First-principles data

formula, space group, system, method, remark, result
Si3C, R3m, at 5 GPa, HSE03, -, D(E) averaged from about 0.2 eV below to about 0.2 eV above EF 0.156 states/eV per atom; ⟨vF⟩ 7.705 10⁵ m/s
LaRh2Si2P, I4/mmm, -, hybrid DFT (HSE06), -, D(E) averaged from about 0.2 eV below to about 0.2 eV above EF 0.345 states/eV per atom; shear modulus (VRH average) 31.73 GPa; Young's modulus (Voigt–Reuss–Hill average) 87.36 GPa; second-order elastic constant C11 206.0 GPa; second-order elastic constant C12 122.0 GPa; second-order elastic constant C13 63.92 GPa
HfRhP, P-62m, cell parameters taken from TaRhP, hybrid DFT (HSE06), -, D(E) averaged from about 0.2 eV below to about 0.2 eV above EF 0.329 states/eV per atom
Hf4C2AsSe, P-6m2, -, PBEsol+SOC, -, D(E) averaged from about 0.2 eV below to about 0.2 eV above EF 0.335 states/eV per atom
TaAg2In, P2/m, -, DFT (LDA), -, D(E) averaged from about 0.2 eV below to about 0.2 eV above EF 0.540 states/eV per atom; ⟨vF⟩ 4.267 10⁵ m/s
CuCo2Al3, P4/mmm, -, HISS, -, D(E) averaged from about 0.2 eV below to about 0.2 eV above EF 0.212 states/eV per atom; shear modulus (VRH average) 116.0 GPa; Young's modulus (Voigt–Reuss–Hill average) 283.7 GPa; second-order elastic constant C11 336.5 GPa; second-order elastic constant C12 103.4 GPa; second-order elastic constant C13 116.7 GPa
YRe2Ga2C, P4/mmm, -, SCAN+rVV10, -, D(E) averaged from about 0.2 eV below to about 0.2 eV above EF 0.417 states/eV per atom
Sb3Ga2As5, R3m, -, MGGAC, -, D(E) averaged from about 0.2 eV below to about 0.2 eV above EF 0.179 states/eV per atom
TaMoW2, Fm-3m, cell parameters taken from TaNbW2, DFT (LDA), -, D(E) averaged from about 0.2 eV below to about 0.2 eV above EF 0.417 states/eV per atom
UNI, P4/nmm, -, LDA (VWN), doubtful, D(E) averaged from about 0.2 eV below to about 0.2 eV above EF 1.911 states/eV per atom; spin polarization near the Fermi level 99.94 %
NbCu3, P4/mmm, -, DFT (r2SCAN), -, D(E) averaged from about 0.2 eV below to about 0.2 eV above EF 0.502 states/eV per atom; ⟨vF⟩ 5.490 10⁵ m/s
B2 VRu, Pm-3m, -, DFT (LDA), -, D(E) averaged from about 0.2 eV below to about 0.2 eV above EF 1.550 states/eV per atom; ⟨vF⟩ 3.142 10⁵ m/s
Ca2Mg3Pd2, C2/m, -, DFT (r2SCAN), -, D(E) averaged from about 0.2 eV below to about 0.2 eV above EF 0.480 states/eV per atom
Ti2Bi, I4/mmm, "+3% equibiaxial strain in (100), other strain components zero", DFT (r2SCAN), -, D(E) averaged from about 0.2 eV below to about 0.2 eV above EF 1.094 states/eV per atom; strain energy 23.26 meV/atom; mean in-plane normal stress in the tension-positive convention 5.459 GPa
MgNb2Ni3, P4/mmm, +1.6% equibiaxial strain in (001), HSEsol, -, D(E) averaged from about 0.2 eV below to about 0.2 eV above EF 0.521 states/eV per atom; strain energy 5.839 meV/atom; mean in-plane normal stress in the tension-positive convention 4.250 GPa
Ti4MoAl3, I4/mmm, -, DFT (r2SCAN), -, D(E) averaged from about 0.2 eV below to about 0.2 eV above EF 0.794 states/eV per atom
CuAgBi, P63mc, -, vdW-DF3-opt2, -, D(E) averaged from about 0.2 eV below to about 0.2 eV above EF 0.419 states/eV per atom
CsCd4Bi3, P4/mmm, -, hybrid DFT (HSE06), -, D(E) averaged from about 0.2 eV below to about 0.2 eV above EF 0.093 states/eV per atom; shear modulus (VRH average) 9.69 GPa; Young's modulus (Voigt–Reuss–Hill average) 25.09 GPa; second-order elastic constant C11 48.06 GPa; second-order elastic constant C12 10.25 GPa; second-order elastic constant C13 12.73 GPa
TiInSeS, R3m, cell parameters taken from ZrInSeS, vdW-DF, -, D(E) averaged from about 0.2 eV below to about 0.2 eV above EF 0.832 states/eV per atom; ⟨vF⟩ 2.609 10⁵ m/s
MgTi2B6, P6/mmm, -, r²SCAN+SOC, -, D(E) averaged from about 0.2 eV below to about 0.2 eV above EF 0.195 states/eV per atom
MgCuLa, P-62m, -, DFT (r2SCAN), -, D(E) averaged from about 0.2 eV below to about 0.2 eV above EF 0.723 states/eV per atom
Ti2Zn, P-62m, cell parameters taken from Ti2Al, DFT (LDA), -, D(E) averaged from about 0.2 eV below to about 0.2 eV above EF 1.515 states/eV per atom
NbS2, R-3m, at a pressure of 1.5 GPa, r²SCAN+D3(BJ), -, D(E) averaged from about 0.2 eV below to about 0.2 eV above EF 0.596 states/eV per atom; ⟨vF⟩ 4.506 10⁵ m/s
VAg3Cu2, P4/mmm, -, WC, not the ground state; doubtful, D(E) averaged from about 0.2 eV below to about 0.2 eV above EF 0.645 states/eV per atom
PtCoO2 delafossite, -, [1-100]–[11-20] shear strain: +3%, rev-vdW-DF2, -, D(E) averaged from about 0.2 eV below to about 0.2 eV above EF 0.201 states/eV per atom; ⟨vF⟩ 5.623 10⁵ m/s; strain energy 2.968 meV/atom; shearing stress 3.090 GPa
Mo2RuRh3Si2, I4mm, -0.8% strain applied along the [110] axis, DFT (LDA), -, D(E) averaged from about 0.2 eV below to about 0.2 eV above EF 0.470 states/eV per atom
Co2Si, Fm-3m, -, OFR2, -, D(E) averaged from about 0.2 eV below to about 0.2 eV above EF 1.390 states/eV per atom; ⟨vF⟩ 3.066 10⁵ m/s; spin polarization near the Fermi level -29.85 %; maximum spin magnetic moment on a single atom 0.191 μ_B
Au2Cu3, I4/mmm, at a pressure of 3 GPa, HSEsol, -, D(E) averaged from about 0.2 eV below to about 0.2 eV above EF 0.219 states/eV per atom
HfPtSe2Te2, Pm, -, DFT (LDA), -, D(E) averaged from about 0.2 eV below to about 0.2 eV above EF 0.238 states/eV per atom
LiB, P63/mmc, cell parameters taken from IrB, PBEsol+SOC, -, D(E) averaged from about 0.2 eV below to about 0.2 eV above EF 0.422 states/eV per atom; ⟨vF⟩ 5.715 10⁵ m/s
LaPt2Sn, R-3m, -, DFT (PBEsol), -, D(E) averaged from about 0.2 eV below to about 0.2 eV above EF 0.513 states/eV per atom; shear modulus (VRH average) 32.28 GPa; Young's modulus (Voigt–Reuss–Hill average) 87.66 GPa; second-order elastic constant C11 181.6 GPa; second-order elastic constant C12 101.1 GPa; second-order elastic constant C13 76.52 GPa
Ti2InB2, Cmmm, -, DFT (r2SCAN), -, D(E) averaged from about 0.2 eV below to about 0.2 eV above EF 0.374 states/eV per atom; directionally averaged bare plasma frequency 3.684 eV; (ρλ)_avg over directions 15.87 10⁻¹⁶ Ω m²